First-principles data

Ni6CuAl in P4/mmm, (112) surface by RPBE => hydrogen adsorption energy calculated with the RPBE functional -0.59 eV, RPBE E$_{ad}$(CH$_{3}$) 0.70 eV, ΔE(*H) − ΔE(*CH$_{3}$) (GGA-RPBE) -1.28 eV
Ba$_{3}$Sc$_{2}$TiO$_{8}$ in P4/mmm, no. 123, without spin polarization by r2SCAN meta-GGA => ρ$_{calc}$ 5.50 g cm⁻³, cohesion energy 6.37 eV per atom
(01-12) RbK2ScV2O8 surface in P-3m1 by r2SCAN meta-GGA => surface energy γ 0.53 J m⁻²
Bi$_{4}$Te$_{3}$S$_{3}$ in R3m, no. 160 by r2SCAN+rVV10 => ρ$_{calc}$ 7.20 g cm⁻³, ΔE vs. competing phases 14 meV/atom, cohesion energy 3.05 eV per atom
Cu$_{2}$MoO$_{4}$ in Fddd, no. 70 by derived from HSE06, and from the study of self-trapping (r2SCAN, with the carrier's self-interaction removed), with any spin-orbit correction => calculated energy gap, corrected for any spin-orbit coupling, minus the depth of the self-trapped electron state below the CBM 1.78 eV
RbZnAs in P$\bar{6}$m2, no. 187 by r2SCAN+rVV10 => net spin moment 0.00 μ_B/atom
Rh2SnAs in P21/c, compare: mixture by DFT (PBEsol) => V$_{0}$ (PBEsol) 16.56 Å³/atom, formation energy calculated with the PBEsol functional -0.572 eV per atom
Ga(IO$_{3}$)$_{3}$ in P6$_{3}$, no. 173 by r2SCAN+rVV10 => ρ$_{calc}$ 5.34 g cm⁻³, ΔE vs. competing phases -43 meV/atom, cohesion energy 3.22 eV per atom
Cs$_{3}$AuGe$_{4}$ in Pmmn, no. 59 by r2SCAN+rVV10 => net spin moment 0.00 μ_B/atom
ScVSi in Immm by r2SCAN+rVV10 => modulus of rigidity (G) 64 GPa, Young's modulus 158 GPa
Pr$_{7}$TiNi$_{8}$Bi$_{8}$ in F$\bar{4}$3m, no. 216 by r2SCAN meta-GGA (remark: 4f levels left out) => calculated band-gap energy 0.00 eV
CaCoSi$_{2}$O$_{6}$ in C2/c, no. 15 by r2SCAN+U => net spin moment 0.00 μ_B/atom
half-Heusler TiFeSb, without spin polarization by r2SCAN meta-GGA => modulus of rigidity (G) 28.8 GPa, Young's modulus 81.2 GPa
CeThN$_{2}$ in R$\bar{3}$m, no. 166 by r2SCAN meta-GGA (remark: the magnetic order is undecided) => maximum local magnetic moment 0.71 Bohr magnetons, volume magnetization μ$_{0M}$ 0.00 T, magnitude of the spin polarisation P at the Fermi energy 0.00 %, energy of the lowest non-ferromagnetic order relative to the ferromagnetic state -4 meV per magnetic atom
Ge$_{3}$SbTe$_{6}$ in P2$_{1}$/m, no. 11 by r2SCAN+rVV10 => modulus of rigidity (G) 14 GPa, Young's modulus 36 GPa
La$_{24}$In$_{7}$SbO$_{48}$ in Cm, no. 8 by r2SCANh => atomic volume 16.5 Å³/atom
3R-CuInO$_{2}$ by an optimally tuned hybrid (PBE-based) => short-range HFX fraction α$_{SR}$ (tuned) 26.8 %, quadratic spread of the Wannier function used to tune the functional 1.09 Å²
Zn$_{2}$NCl in Pna2$_{1}$, no. 33 by the study of doping limits (r2SCAN+rVV10, against HSE06's band edges) => n-type doping limit below the conduction band minimum 0.04 eV, p-type doping limit above the VBM 1.60 eV, larger of the n-type and p-type doping limits 1.60 eV
Sr$_{3}$Mg$_{8}$Mn(PO$_{4}$)$_{8}$ in P$\bar{3}$, no. 147 by PBE0 (remark: the magnetic order is undecided) => maximum local magnetic moment 4.37 Bohr magnetons, volume magnetization μ$_{0M}$ 0.08 T
PtS in P4$_{2}$/m, no. 84, interstitial Co by the study of a defect (r2SCAN, against HSE06's band edges) => E$_{form}$ (mid-gap Fermi level, growth conditions favoring the defect) 1.28 eV, ΔE$_{f}$ of the interstitial (E$_{F}$ at mid-gap, μ of the pure element) 1.13 eV
Ti$_{8}$Si in I4/mmm, no. 139 by r2SCAN meta-GGA => modulus of rigidity (G) 50 GPa, Young's modulus 133 GPa
Ti3CSe in Cmcm by r2SCAN meta-GGA => atomic volume 13.8 Å³/atom
Fe$_{3}$Pt$_{13}$ in Amm2, no. 38 by r2SCAN meta-GGA => ΔE$_{f}$ -0.15 eV per atom
Nb6V7 in R-3m by r2SCAN meta-GGA => atomic volume 15.7 Å³/atom